Ni₅ZrO₄(BO₃)₂ [Pnma] was studied in r²SCAN, where its B0 equals 181 GPa.
CeNi2Si3 [I4/mmm] was studied in GGA-PBEsol, where its B0 equals 146 GPa.
Within r²SCAN, Pt3In2 [P63/mmc] is found to have a B0 of 145 GPa.
Within r²SCAN, Sr₂Fe₂O₇ [Fd3̄m] is found to have a B0 of 147 GPa.
Within r2SCAN+rVV10, SrSiN₂ [P2₁/c] is found to have a B0 of 114 GPa.
LiGd2S3 [C2/c] was studied in r2SCAN+rVV10, where its B0 equals 73 GPa.
W₅Mo₄ [I4/mmm] was studied in r²SCAN, where its B0 equals 299 GPa.
Cu₈Ge₃ [P2₁/m] was studied in r2SCAN+rVV10, where its B0 equals 145 GPa.